Calculated properties

Task: estimate the PBEsol on r²SCAN+rVV10 geometries result for a shorted capacitor of wurtzite Al0.86B0.14N (0001) between WSi2(110) electrodes (8 cation planes thick, ordered alloy with zigzag chains of the rarer cation, tetragonal WSi2 strained to fit the film, single domain) (remark: not checked against measurements; an interface reacted).
Answer: Ez in the film (+z along the out-of-plane polarization) -2.7 MV/cm

Q: What does DFT-r2SCAN give for vacancy-mediated migration of lithium in cubic Al1 Os1 in Pm3̄m (on the Os sublattice, in a pair with one Os vacancy)?
A: The Bader charge of Li in the lowest-energy configuration is 0.83 e, the μ(Li) in the lowest-energy state is 0 μ_B, the ground-state relaxation volume is 0.6 Å3, the closest Li-Al contact in the lowest-energy structure is 2.62 Å and the closest Li-Os contact in the lowest-energy structure is 2.96 Å.

Task: estimate the DFT-r2SCAN result for a Ge dangling bond (backed by three O) with added O near the interface of GeO2 on Ge(001) (3.6 Å into the amorphous GeO2 from interface 2) (remark: one site in one model; a nearby site is lower; a lower state of another sort isn't counted; the site was built around H, so may be tight; a lower structure may be missing; the passivant also bonds to other atoms; its rebonding leaves an atom further out short of a bond; not checked against measurements).
Answer: passivation energy E_pass vs. molecular O₂ (EF = Ev + Eg/2 of Ge, exothermic if negative) -2.54 eV and passivation reaction energy (negative if exothermic) from H₂O, releasing H₂, Fermi level at mid-gap of Ge -0.05 eV

Q: What does DFT-r2SCAN give for F on O's site next to interstitial H in α-Al2O3 in R-3c (net spin 1 μB at charge +3 and 0 μB at charge +2, in a metastable form at charge +3) (remark: the pair isn't bound at some charges; one charge would lose its carrier to a band; from an extrapolated curve; such barriers missed their lab check, and real ones can be far lower)?
A: The classical hole trapping barrier from configuration-coordinate potential energy curves, defect charge +2 before capture is 0.58 eV and the Marcus hole-capture barrier, q = +2 is 0.59 eV.